DFT results

Within SCAN+rVV10, CdMg2ZnS4 (P3m1) (P3m1 order with 10% unlike pairs) (remark: doubtful: it includes the strain energy of another functional's geometry) is found to have a relative energy taking the P3m1 atomic ordering with 20% unlike-species pairs as zero of 0.825 meV/atom.

Within HSE12s, In2Ga3Al3As8 (P3m1) (P3m1 order with 0% unlike pairs) (remark: doubtful: it includes the strain energy of another functional's geometry) is found to have a relative energy taking the P3m1 atomic ordering with 20% unlike-species pairs as zero of -0.920 meV/atom.

Within GFN1-xTB (tight binding), Ga4NP2As (P3m1) (P3m1 order with 40% unlike pairs) is found to have a relative energy taking the P3m1 atomic ordering with 20% unlike-species pairs as zero of 5.120 meV/atom.